compound; system; theory; remark; most stable defect charge state at the valence-band edge of 4H-SiC [e]; stable charge state at the CBM of 4H-SiC [e]
interstitial C atom close to the interface between SiO2 and 4H-SiC(1-100); interface 2, 1.2 Å into a-SiO2, charge +2: bonded to 1 C + 3 Si, charge -2: bonded to 4 Si; HISS; "one site in one model; shallow levels aren't counted; includes a wider rearrangement of the stack; its rebonding leaves an atom further out short of a bond; the defect moves or rebonds away from this site; its depth differs with its charge"; 2; -1